{"formula": "Ru2Co3Cu5", "sg": "P-6m2", "case": "Fe substituting for Ru, 25% Fe", "xc": "r2SCAN meta-GGA", "density of states within about 0.4 eV of the Fermi level [states/eV per atom]": 0.661, "spin polarisation near the Fermi level [%]": -19.06, "net spin moment of the cell [μB]": 13.07, "largest spin moment on one atom [μB]": 2.947}
{"formula": "intermetallic Mg2Zr3Pd3", "sg": "P6_3/mcm, no. 193", "case": "neutral Pd monovacancy, supercell of 32 atoms", "xc": "DFT (PBEsol)", "density of states within about 0.4 eV of the Fermi level [states/eV per atom]": 0.846}
{"formula": "Mo3VS4Te4", "sg": "Pm", "xc": "BEEF-vdW", "density of states within about 0.4 eV of the Fermi level [states/eV per atom]": 0.372}
{"formula": "strontium titanium palladium arsenide (Sr2TiPd3As4)", "sg": "P-4m2, no. 115", "case": "neutral antisite Ti on the Pd sublattice (5-fold site), supercell of 40 atoms", "xc": "r2SCAN+rVV10", "density of states within about 0.4 eV of the Fermi level [states/eV per atom]": 0.499}
{"formula": "intermetallic Ti2WNi", "sg": "P4/mmm, no. 123", "case": "neutral W monovacancy, supercell of 32 atoms", "xc": "r2SCAN meta-GGA", "density of states within about 0.4 eV of the Fermi level [states/eV per atom]": 0.931}
{"formula": "tin germanide (Sn5Ge7)", "sg": "P2, no. 3", "xc": "r2SCAN+D3(BJ)", "density of states within about 0.4 eV of the Fermi level [states/eV per atom]": 0.053}
{"formula": "ScIn2Hf4N7", "sg": "C2/m", "case": "Pb substituting for In, 1 in 4", "xc": "DFT (PBEsol)", "density of states within about 0.4 eV of the Fermi level [states/eV per atom]": 0.193}
{"formula": "ScAuIn5", "sg": "P4/mmm", "xc": "DFT (PBEsol)", "density of states within about 0.4 eV of the Fermi level [states/eV per atom]": 0.451}
{"formula": "L12 TiPt3", "sg": "Pm-3m, no. 221", "case": "Mo incorporated on the Pt sublattice, site fraction 1/24", "xc": "r2SCAN meta-GGA", "remark": "doubtful", "density of states within about 0.4 eV of the Fermi level [states/eV per atom]": 0.482}
{"formula": "Hf5C3Sn2", "sg": "C2/m, no. 12", "case": "neutral Hf monovacancy (site 3 of 3), supercell of 30 atoms", "xc": "vdW-DF3-opt1", "density of states within about 0.4 eV of the Fermi level [states/eV per atom]": 0.310}
{"formula": "intermetallic RhPd4", "sg": "R-3m, no. 166", "case": "neutral N interstitial, supercell of 35 atoms", "xc": "BEEF-vdW", "density of states within about 0.4 eV of the Fermi level [states/eV per atom]": 1.639}
{"formula": "zirconium niobium nitride (ZrNb3N4)", "sg": "P-6m2, no. 187", "case": "B incorporated on the N sublattice (next to 6 Nb), site fraction 1/16", "xc": "BEEF-vdW", "density of states within about 0.4 eV of the Fermi level [states/eV per atom]": 0.344}
{"formula": "intermetallic V3Cr5", "sg": "Cmmm, no. 65", "xc": "HSE12s", "density of states within about 0.4 eV of the Fermi level [states/eV per atom]": 0.607}
{"formula": "MoW3Te8", "sg": "Pm", "xc": "r2SCAN+SOC", "density of states within about 0.4 eV of the Fermi level [states/eV per atom]": 0.241}
{"formula": "Fe3Ir13", "sg": "Amm2", "xc": "r2SCAN meta-GGA", "density of states within about 0.4 eV of the Fermi level [states/eV per atom]": 0.873, "spin polarisation near the Fermi level [%]": 2.33, "largest spin moment on one atom [μB]": 3.251}
{"formula": "intermetallic Pu3Al", "sg": "P4mm, no. 99", "case": "Ge incorporated on the Al sublattice, site fraction 1/8", "xc": "DFT-LDA", "density of states within about 0.4 eV of the Fermi level [states/eV per atom]": 2.571, "spin polarisation near the Fermi level [%]": 0.31, "net spin moment of the cell [μB]": 0.208, "largest spin moment on one atom [μB]": 3.517}
{"formula": "intermetallic Zr10Ti2PdIn3", "sg": "P4mm, no. 99", "case": "intermediate pair", "xc": "HSE06 hybrid DFT", "density of states within about 0.4 eV of the Fermi level [states/eV per atom]": 0.856}
{"formula": "MnCo2Ge", "sg": "Fm-3m", "case": "Fe substituting for Ge, 1 in 8", "xc": "DFT (PBEsol)", "density of states within about 0.4 eV of the Fermi level [states/eV per atom]": 0.434, "spin polarisation near the Fermi level [%]": 52.65, "net spin moment of the cell [μB]": 44, "largest spin moment on one atom [μB]": 3.000}
{"formula": "intermetallic MgMoFe4", "sg": "F-43m, no. 216", "case": "neutral Mg monovacancy, supercell of 24 atoms", "xc": "DFT (PBEsol)", "remark": "doubtful", "density of states within about 0.4 eV of the Fermi level [states/eV per atom]": 0.956, "spin polarisation near the Fermi level [%]": -5.13, "net spin moment of the cell [μB]": 22.23, "largest spin moment on one atom [μB]": 1.813}
{"formula": "barium nickel silicide (BaNiSi2)", "sg": "P2_1/m, no. 11", "xc": "r2SCAN meta-GGA", "density of states within about 0.4 eV of the Fermi level [states/eV per atom]": 0.552}
{"formula": "hafnium molybdenum germanide (Hf10MoGe5)", "sg": "C2/m, no. 12", "case": "short dopant–dopant distance", "xc": "HSE06 hybrid DFT", "density of states within about 0.4 eV of the Fermi level [states/eV per atom]": 0.452}
{"formula": "Ti2TaZn6", "sg": "P6/mmm", "case": "Ag substituting for Zn, 1 in 18", "xc": "BEEF-vdW", "density of states within about 0.4 eV of the Fermi level [states/eV per atom]": 0.744}
{"formula": "nickel platinum silicide (NiPtSi4)", "sg": "P4/mmm, no. 123", "xc": "DFT (PBEsol)", "density of states within about 0.4 eV of the Fermi level [states/eV per atom]": 0.307}
{"formula": "Mg6Ir", "sg": "Cmcm", "case": "Mn substituting for Mg (next to 1 Ir and 8 Mg), 1 in 36", "xc": "DFT (PBEsol)", "density of states within about 0.4 eV of the Fermi level [states/eV per atom]": 0.472, "spin polarisation near the Fermi level [%]": -3.49, "net spin moment of the cell [μB]": 3.683, "largest spin moment on one atom [μB]": 3.689}